wurtzite zinc(II) oxide (P6₃mc), Zn-site Mn, neutral, 5 unpaired electrons / r2SCAN / on-site force constant of Mn along the softest direction: 10.1 eV/Å² / Mn self-force constant in the principal direction of intermediate stiffness: 10.9 eV/Å² / largest eigenvalue of the on-site force-constant matrix of Mn: 10.9 eV/Å²